amorphous Ga-Zn oxide (Ga:Zn = 1:1), O atom (bonded to 2 Ga and 2 Zn; 2.83 Å from the defect) at an O vacancy (charge 0; the missing O was bonded to 1 Ga and 3 Zn; nearest metals Ga at 1.6 Å, Zn at 1.8 Å, Zn at 2.5 Å, Zn at 2.7 Å and Ga at 3.6 Å) | r²SCAN (remark: such values missed their lab check; a learned potential made the glass) | quadrupole coupling C_Q of ¹⁷O: 3.59 MHz | field-gradient asymmetry η: 0.79
reduced-density amorphous InGaZnO4 (ρ = 4.75 g cm⁻³), O atom (bonded to 2 In and 2 Zn; 2.84 Å from the defect) at an O vacancy holding two H (charge +2; as one H on metal and a hydroxyl; the missing O was bonded to 1 In and 3 Zn; nearest metals Zn at 1.9 Å, In at 1.9 Å, Zn at 2.0 Å, Zn at 3.1 Å and Zn at 3.2 Å) | HSE06 on r²SCAN geometries (remark: such values missed their lab check; a learned potential made the glass) | quadrupole coupling C_Q of ¹⁷O: 2.14 MHz
amorphous InGaZnO_x (In/Ga/Zn molar ratio 1/1/4), O atom (bonded to 4 Zn at 1.93 to 2.08 Å), pristine, quenched model 1 | LAK on r²SCAN geometries (remark: such values missed their lab check; a learned potential made the glass) | quadrupole coupling C_Q of ¹⁷O: -0.93 MHz
amorphous In2O3, O atom (bonded to 4 In at 2.12 to 2.30 Å), defect-free, quenched sample 1 | HSE06 on r²SCAN geometries (remark: such values missed their lab check; a learned potential made the glass) | quadrupole coupling C_Q of ¹⁷O: 2.15 MHz
amorphous Ga2O3, O atom (bonded to 3 Ga; 2.89 Å from the defect) at an O vacancy holding one H (charge +1; as H on metal; the missing O was bonded to 3 Ga; nearest metals Ga at 1.9 Å, Ga at 2.2 Å, Ga at 2.3 Å, Ga at 3.3 Å and Ga at 3.7 Å) | HSE06 on r²SCAN geometries (remark: such values missed their lab check; a learned potential made the glass) | quadrupole coupling C_Q of ¹⁷O: 5.66 MHz
amorphous In-Ga-Zn oxide (In:Ga:Zn = 1:1:2), O atom (of a hydroxyl; neighbours Zn at 2.01 Å (which has 4 O), Zn at 2.08 Å (5 O), In at 2.36 Å (6 O); H at 0.970 Å; 0.97 Å from the defect) at interstitial H (charge +1; as a hydroxyl; nearest metals Zn at 2.4 Å, Zn at 2.6 Å, Zn at 2.9 Å, In at 2.9 Å and In at 3.4 Å) | r²SCAN (remark: such values missed their lab check; a learned potential made the glass) | quadrupole coupling C_Q of ¹⁷O: -6.76 MHz | field-gradient asymmetry η: 0.22
amorphous InGaZnO_x (In/Ga/Zn molar ratio 3/1/2), O atom (bonded to 3 In and 1 Zn at 1.98 to 2.23 Å), pristine, quenched model 1 | r²SCAN with semicore states (remark: such values missed their lab check; a learned potential made the glass) | quadrupole coupling C_Q of ¹⁷O: 2.21 MHz
amorphous In-Ga oxide (In:Ga = 1:5), O atom (bonded to 1 In and 3 Ga at 1.86 to 2.32 Å), defect-free, quenched sample 2 | HSE06 on r²SCAN geometries (remark: such values missed their lab check; a learned potential made the glass) | quadrupole coupling C_Q of ¹⁷O: -2.74 MHz
a-InGaO (In:Ga = 1:1), O atom (bonded to 2 In and 2 Ga; 3.17 Å from the defect) at an O vacancy holding one H (charge -1; as H on metal; the missing O was bonded to 3 In and 1 Ga; nearest metals Ga at 1.7 Å, In at 1.8 Å, In at 2.5 Å, Ga at 3.6 Å and Ga at 3.7 Å) | r²SCAN (remark: such values missed their lab check; a learned potential made the glass; metals trap two of the electrons, and in HSE06 such forms are almost never as stable as charge +1) | quadrupole coupling C_Q of ¹⁷O: 2.27 MHz | field-gradient asymmetry η: 0.34
amorphous InGaZnO_x (In/Ga/Zn molar ratio 5/1/6), O atom (neighbours Ga at 1.98 Å (which has 4 O), Zn at 2.05 Å (4 O), In at 2.16 Å (5 O), In at 2.18 Å (5 O); 2.38 Å from the defect) at an O vacancy holding one H (charge +1; as H on metal; the missing O was bonded to 1 In, 1 Ga and 2 Zn; nearest metals Ga at 1.8 Å, Zn at 2.0 Å, In at 2.1 Å, Zn at 2.7 Å and Zn at 3.0 Å) | r²SCAN (remark: such values missed their lab check; a learned potential made the glass) | quadrupole coupling C_Q of ¹⁷O: -1.67 MHz | field-gradient asymmetry η: 0.63
amorphous InGaZnO_x (In/Ga/Zn molar ratio 1/3/6), O atom (bonded to 1 Ga and 3 Zn at 1.92 to 2.09 Å), pristine, quenched model 2 | LAK on r²SCAN geometries (remark: such values missed their lab check; a learned potential made the glass) | quadrupole coupling C_Q of ¹⁷O: -1.76 MHz
amorphous InGaZnO_x (In/Ga/Zn molar ratio 4/2/3), O atom (bonded to 3 In and 1 Ga; 2.77 Å from the defect) at interstitial H (charge -1; as H on metal; nearest metals Zn at 1.6 Å, In at 2.1 Å, In at 2.9 Å, In at 3.0 Å and In at 3.1 Å) | r²SCAN (remark: such values missed their lab check; a learned potential made the glass; usually not the lowest form at this charge) | quadrupole coupling C_Q of ¹⁷O: 2.00 MHz | field-gradient asymmetry η: 0.65
amorphous InGaZnO_x (In/Ga/Zn molar ratio 2/2/1), O atom (neighbours Ga at 1.81 Å (which has 4 O), Ga at 1.84 Å (4 O), In at 2.20 Å (6 O); 2.38 Å from the defect) at interstitial H (charge -1; as H on metal; nearest metals In at 1.7 Å, Ga at 2.5 Å, Ga at 2.6 Å, Ga at 3.3 Å and Ga at 3.3 Å) | HSE06 on r²SCAN geometries (remark: such values missed their lab check; a learned potential made the glass; the structure isn't a minimum in HSE06; usually not the lowest form at this charge) | quadrupole coupling C_Q of ¹⁷O: 6.08 MHz | field-gradient asymmetry η: 0.47
amorphous InGaZnO_x (In/Ga/Zn molar ratio 2/1/1), O atom (bonded to 2 In, 1 Ga and 1 Zn; 3.82 Å from the defect) at an O vacancy holding two H (charge 0; as two H on metals; the missing O was bonded to 2 In and 2 Zn; nearest metals Zn at 2.0 Å, In at 2.1 Å, In at 2.2 Å, Zn at 2.5 Å and Zn at 3.4 Å) | HSE06 on r²SCAN geometries (remark: such values missed their lab check; a learned potential made the glass) | quadrupole coupling C_Q of ¹⁷O: 1.86 MHz
a-InGaO (In:Ga = 3:1), O atom (bonded to 3 In; 3.09 Å from the defect) at an O vacancy holding one H (charge +1; as H on metal; the missing O was bonded to 1 In and 2 Ga; nearest metals Ga at 1.7 Å, In at 2.2 Å, Ga at 2.4 Å, Ga at 2.7 Å and Ga at 3.5 Å) | r²SCAN (remark: such values missed their lab check; a learned potential made the glass) | quadrupole coupling C_Q of ¹⁷O: 6.31 MHz | field-gradient asymmetry η: 0.41
amorphous InGaZnO_x (In/Ga/Zn molar ratio 4/1/1), O atom (bonded to 3 In and 1 Ga; 2.48 Å from the defect) at an O vacancy holding two H (charge +2; as one H on metal and a hydroxyl; the missing O was bonded to 4 In; nearest metals In at 2.1 Å, In at 2.2 Å, In at 2.3 Å, In at 2.7 Å and In at 3.6 Å) | LAK on r²SCAN geometries (remark: such values missed their lab check; a learned potential made the glass; includes a lasting rearrangement of the glass) | quadrupole coupling C_Q of ¹⁷O: -1.60 MHz